Computed values

According to r²SCAN with HSE06 band edges, a RuSb contact to ZnO(0001) (remark: this method failed its lab check) has an electron Schottky barrier of -0.16 eV and a hole Schottky barrier of 2.65 eV.
At the r²SCAN with HSE06 band edges level, a WN contact to ZnTe(110) (remark: this method failed its lab check) shows an electron Schottky barrier of 0.97 eV and a hole Schottky barrier of 0.99 eV.
According to r²SCAN+rVV10 with HSE06 band edges, Ti(0001) on LaOBr(001) (matlockite structure) has an electron Schottky barrier of 1.19 eV.
At the r²SCAN with HSE06 band edges level, a Re contact to BAs(001) (remark: this method failed a lab check: a barrier's change between two contacts on one III–V crystal; this method failed a lab check: a barrier's change between two nitrides or other such compounds on Si or Ge) shows an electron Schottky barrier of 1.20 eV and a hole Schottky barrier of 0.56 eV.
According to r²SCAN+rVV10 with HSE06 band edges, the cubic TaC(100)/cubic Cs2TeBr6(100) interface (remark: this method failed a lab check: a barrier's change between two metals on one substrate) has an electron Schottky barrier of 0.84 eV and a hole Schottky barrier of 1.59 eV.
According to r²SCAN with HSE06 band edges, TiNi2Ga on GaAs(001) (remark: this method failed its lab check) has an electron Schottky barrier of 0.31 eV and a hole Schottky barrier of 0.91 eV.
At the r²SCAN with HSE06 band edges level, a Ti contact to BAs(001) (remark: this method failed a lab check: a barrier's change between two contacts on one III–V crystal; this method failed a lab check: a barrier's change between two nitrides or other such compounds on Si or Ge) shows an electron Schottky barrier of 1.15 eV and a hole Schottky barrier of 0.61 eV.
According to r²SCAN with hybrid band edges, amorphous Pr0.6La0.4O1.09N0.27 on 4H-SiC (remark: a learned potential made the glass; this method failed a lab check: barrier for electrons; 4f levels left out) has an electron barrier height of -0.334 eV.
At the r²SCAN with HSE06 band edges level, a HfMo2 contact to AlSb(001) (remark: this method failed its lab check) shows an electron Schottky barrier of 0.89 eV and a hole Schottky barrier of 0.68 eV.
According to r²SCAN+rVV10 with HSE06 band edges, the L12 VRh3(110)/spinel MgSc2S4(110) interface (remark: this method failed a lab check: a barrier's change between two metals on one substrate) has an electron Schottky barrier of 0.30 eV and a hole Schottky barrier of 2.31 eV.
According to r2SCAN, interstitial Cl at the PtSi(110)/Si(111) interface (impurity sheet density 1.3×10¹⁴ cm⁻²) (remark: another sort of site lies lower; a lone dopant may differ; an idealized interface; this method failed its lab check) has an electron injection barrier at the contact of 0.39 eV and a Schottky barrier height to p-type material, φ_Bp of 0.38 eV.
According to r²SCAN+rVV10 with HSE06 band edges, Ir(111) on YPO4(100) (zircon structure) has an electron Schottky barrier of 4.18 eV.